First-principles data

beryllium perrhenate in P3̄m1 by r²SCAN+rVV10 -> enthalpy of formation -1.86 eV/atom
TiRuS₂I₂ in Imm2 by r²SCAN+rVV10 -> enthalpy of formation -0.88 eV/atom
CaLaNiO4 in I4mm by r²SCAN -> enthalpy of formation -2.66 eV/atom
ScIr₂Si₂ in P4/nmm by r²SCAN -> enthalpy of formation -1.03 eV/atom